With SOGGA11, we obtain for Mo₃RuW₂ [P4/mmm] a density of states within about 0.2 eV of the Fermi level of 0.984 states/eV per atom.
With r²SCAN, we obtain for La₆LuO₂Sc [Fm3̄m] (-1% biaxial strain in the (001) plane) a calculated band gap of 0.00 eV.
Calculations on Al₃NbPt₂ [P4/mmm] with PET-OMAD-S (machine-learned potential) yield a formation energy of -0.72 eV per atom.
With AM05, we obtain for Cd₂MgSrZn₂ [P3̄m1] a density of states within about 0.2 eV of the Fermi level of 0.451 states/eV per atom.
Calculations on Cu₂Ga₃ [P3̄m1] with GGA-PBEsol yield a lowest optical phonon at the zone centre (negative if imaginary) of 88.80 cm⁻¹.
Calculations on AlIn₃Mg₂O₈ [R3̄m] with r²SCAN (remark: without LO-TO splitting) yield a highest zone-center phonon frequency of 640 cm⁻¹.
Calculations on Br₄Cs₄FrH [I4/m] (+3% uniaxial strain along [100], other dimensions held) with GGA-PBEsol yield an energy relative to the unstrained cell of 2.635 meV/atom and a uniaxial stress, positive in tension of 0.596 GPa.
With DFT-LDA, we obtain for AsCa₂LiNaP [Pmm2] (1 + 1 superlattice) a mean electronic relative permittivity of 6.423 and a long-wavelength refractive index (mean over directions) of 2.534.